DFT results

Ru [P63/mmc, No. 194], (0001) cleavage through a layer of substitutional Co on Ru sites, 3.95 Co atoms/nm² (1 per 4 primitive surface cells), charge-neutral supercell, cleaved between atomic layers 2.13 Å apart; r2SCAN meta-GGA (remark: not checked against measurements); change in rigid work of separation per Co atom relative to the pure crystal -0.54 eV; theoretical cohesive strength for rigid-block separation 37.5 GPa; peak traction change Δσ_max/σ_max,0 relative to the pure crystal -5.4 %